DFT results

With HSE06, we obtain for a Br dopant on a Te site (site 1 of 3) in orthorhombic ordered W0.5Mo0.5Se0.5Te1.5 [Pmm2, orthorhombic] (substitution level 1/12) a theoretical widest gap near the Fermi level of 0.550 eV and a theoretical gap between filled and empty levels of 0.000 eV.

Calculations on a neutral Zn vacancy in ZnCrPO5 [P-1] (32-atom cell) with PBEsol yield a net spin moment of the cell of 0.000 μB and a largest spin moment on one atom of 2.156 μB.

Calculations on rhombohedral Nb2 S8 Ta1 W1 [R3m, rhombohedral] with r2SCAN+D3(BJ) yield a lattice constant a of 3.289 Å and a lattice constant c of 72.83 Å.

Calculations on tetragonal Ge1 Sc2 Te4(100) [I-4m2, tetragonal] (8.7 Å thick) with PBEsol yield a theoretical smallest direct gap of 0.645 eV.

Calculations on a Cd dopant on a Ga site in monoclinic Ga2 O7 Ti2 [P2_1/c, monoclinic] (substitution level 1/8) with r2SCAN+D3(BJ) yield a theoretical widest gap near the Fermi level of 2.591 eV and a theoretical gap between filled and empty levels of 0.960 eV.

With r2SCAN, we obtain for an O dopant on a F site (2-fold site) in tetragonal Cr1 F5 Rb2 [P4/mmm, tetragonal] (substitution level 1/20) a lattice constant a of 6.219 Å, a lattice constant c of 3.841 Å, a mean distance from the doped site to its 2 nearest neighbours of 1.814 Å and a change in volume per atom of -0.907 %.

With PBEsol, we obtain for rhombohedral Na1 Pr1 S2(11-20) [R-3m, rhombohedral] (8.1 Å thick) a work function of 3.37 eV.

With MACE-MPA-0 (machine-learned potential), we obtain for tetragonal Pt8 V1 [I4/mmm, tetragonal] a bulk modulus of 267 GPa.

With r2SCAN, we obtain for hexagonal Ba4 Cu1 Pd1 Zn2(11-20) [P-6m2, hexagonal] (8.9 Å thick) a work function of 2.47 eV.

Calculations on a neutral Ta vacancy (site 2 of 3) in Ta3NbC [P-1] (30-atom cell, from the pure elements) with r2SCAN yield a formation energy of 4.26 eV.

With HSE12, we obtain for tetragonal Ni1 Rh5(110) [P4/mmm, tetragonal] (5.7 Å thick) (remark: doubtful) a density of states within about 0.2 eV of the Fermi level of 0.774 states/eV per atom.

With r2SCAN, we obtain for orthorhombic C1 N2 V1 Zr2(010) [Imm2, orthorhombic] (9.0 Å thick) a work function of 2.83 eV.

With HSE12s, we obtain for neutral Al on the Fe site in cubic Al2 Fe1 [Fd-3m, cubic] (periodic cell with 24 atoms) a density of states within about 0.4 eV of the Fermi level of 0.336 states/eV per atom.

With r2SCAN, we obtain for monoclinic Ir2 La2 Pd1 Zn1 [C2/m, monoclinic] a transverse speed of sound in a polycrystal of 1.888 km/s and an elastic Debye temperature of 235.8 K.

Calculations on a sheet of Ga2TeS [P63mc] (2 layers) with SCAN+rVV10 yield a theoretical band gap of 0.65 eV.

Calculations on trigonal Ba2 Fe2 O9 Pb1 Sr1 [P-3m1, trigonal] with PBEsol+SOC yield a magnetic moment of 0.51 μB/atom.

With HSE06, we obtain for a Cl dopant on a Se site (site 1 of 2) in trigonal Cd2 Hg1 Se1 Te2 [P3m1, trigonal] (substitution level 1/6) a theoretical widest gap near the Fermi level of 0.357 eV and a theoretical gap between filled and empty levels of 0.000 eV.

With HSE06, we obtain for orthorhombic Ac1 Br2 I1(001) [Cmcm, orthorhombic] (9.5 Å thick) a theoretical band gap of 4.31 eV.

Calculations on the (110) surface of Ca2Pd3 [Cmce] (9.4 Å film) with r2SCAN yield a mean distance to the nearest neighbour of 2.730 Å, a distance between the film's outermost nuclei of 8.034 Å and a shortest distance between two atoms of 2.599 Å.

With PBEsol, we obtain for monoclinic ordered Cd0.8Hg0.2S0.6Te0.4 [Cm, monoclinic] a volume of 28.2 Å³/atom.

Calculations on Cd substituting for Sn in LiNbO3-type ZnSnO3 [R3c] (1 in 8) with LDA+U yield a theoretical widest gap near the Fermi level of 1.189 eV and a theoretical gap between filled and empty levels of 0.000 eV. In experiments on undoped ZnSnO3 (R3c), the band gap is 3.4 eV.

Calculations on a neutral native Te interstitial in rhombohedral Sr4 Te3 [R-3m, rhombohedral] (periodic cell with 28 atoms) with LDA yield a net spin moment of the cell of 0.006 μB and a largest spin moment on one atom of 0.001 μB.

With r2SCAN, we obtain for hexagonal O1 Sc2 Zr1(10-10) [P6_3/mmc, hexagonal] (5.4 Å thick) a surface energy of 1.58 J/m2.

With PBEsol, we obtain for orthorhombic As1 Bi3 Na4 Rb8 [Imm2, orthorhombic] a formation energy of -0.36 eV/atom.